α-cristobalite SiO₂(101) slab terminated by 2.4 Me3SiO and 2.4 OH groups per nm² of surface, surface Si atom (bonded to 4 O; 4.3 Å below the surface's top heavy atom; one of 4 alike)
functional: r2SCAN ΔSCF on r2SCAN+rVV10 geometries
remark: its lab check passed, but had no case like this; one of several forms of this termination
Si 2p3/2 binding energy (referenced to the vacuum level, calibrated to one measured line): 107.73 eV
Si 2p3/2 CLS relative to the substrate component: -0.12 eV
Si 2p3/2 CLS in the initial-state approximation, relative to the substrate peak: -0.15 eV
final-state component of the Si 2p3/2 CLS (referenced to the substrate line): 0.03 eV

clean Si(100)-p(2×2) surface with asymmetric dimers, surface Si atom (bonded to 3 Si, and to B of the adsorbate; 0.3 Å below the adsorbate-free surface's top heavy atom) beside intact adsorbed BH3, coverage 0.85 per nm²
functional: PBEsol ΔSCF on r2SCAN+rVV10 geometries
remark: its lab check passed, but had no case like this; partly dissociated, with a bond stretched by over 18%
Si 2p3/2 XPS peak position on a binding-energy scale zeroed at the adsorbate-free surface's vacuum level and calibrated with one measured line: 104.17 eV
Si 2p3/2 CLS relative to the substrate component: -0.17 eV

clean (010) face of orthorhombic NiSi (Pnma, shortest axis b), surface Si atom (bonded to 4 Ni and Si, and to C of the adsorbate; 0.1 Å above the adsorbate-free surface's top heavy atom; one of 2 alike) beside reacted RuCp2 (rearranged), coverage 0.89 per nm²
functional: RPBE ΔSCF on r2SCAN+rVV10 geometries
remark: its lab check passed, but had no case like this; the thin slab distorts; the surface is metastable, as it has a lower form; other products may be lower
Si 2p3/2 XPS peak position on a Fermi-referenced binding-energy scale calibrated with one measured line: 99.39 eV
Si 2p3/2 CLS relative to the substrate component: -0.29 eV